Computed values

Crystal, Space group, Functional, Result
tetragonal ordered Al₀.₅Ga₀.₅P, P4̄m2, SCAN, highest Gamma-point phonon wavenumber of the calculated cell 439.2 cm⁻¹; ΔE_mix vs. F4̄3m AlP and F4̄3m GaP 2.627 meV/atom
altaite (PbTe), -, GFN1-xTB (tight binding), highest Gamma-point phonon wavenumber of the calculated cell 100.5 cm⁻¹
tetragonal ordered SrTe₀.₅S₀.₅, P4/mmm, PBEsol, highest Gamma-point phonon wavenumber of the calculated cell 170.5 cm⁻¹; ΔE_mix vs. Fm3̄m SrTe and Fm3̄m SrS 101.3 meV/atom
orthorhombic Cd₂ZnSeTe₂, Imm2, LDA, highest Gamma-point phonon wavenumber of the calculated cell 190.1 cm⁻¹
tetragonal ordered PbSe₀.₅S₀.₅, P4/mmm, PBEsol, highest Gamma-point phonon wavenumber of the calculated cell 105.1 cm⁻¹; ΔE_mix vs. Fm3̄m PbS and Fm3̄m PbSe 13.21 meV/atom
orthorhombic TiGeO₄, Cmmm, PBEsol, highest Gamma-point phonon wavenumber of the calculated cell 798.6 cm⁻¹
La3YO4I4, I4mm, PBE+D3(BJ), highest Gamma-point phonon wavenumber of the calculated cell 523.9 cm⁻¹; ΔE_mix vs. P4/nmm LaOI and P4/nmm YOI 9.613 meV/atom; hole conductivity effective mass (directional harmonic mean) 0.640 m0; Hill shear modulus 23.14 GPa; VRH Young's modulus 56.25 GPa; Poisson's ratio (Voigt–Reuss–Hill average) 0.215
orthorhombic barium strontium hafnium oxide BaSrHf₂O₆, Imm2, MACE-MPA-0 (machine-learned potential), highest Gamma-point phonon wavenumber of the calculated cell 768.2 cm⁻¹
NaLi2N3C3O3, Cm, MACE-MPA-0+D3(BJ) (machine-learned potential), highest Gamma-point phonon wavenumber of the calculated cell 2269 cm⁻¹; ΔE_mix vs. R3m NaNCO and R3m LiNCO 1.195 meV/atom
rocksalt LiH, -, PBE+D3(BJ), highest Gamma-point phonon wavenumber of the calculated cell 1104 cm⁻¹
orthorhombic Na₂Bi₂S₃O, Imm2, MACE-MPA-0 (machine-learned potential), highest Gamma-point phonon wavenumber of the calculated cell 400.4 cm⁻¹
cubic InN, -, MACE-MPA-0 (machine-learned potential), highest Gamma-point phonon wavenumber of the calculated cell 545.5 cm⁻¹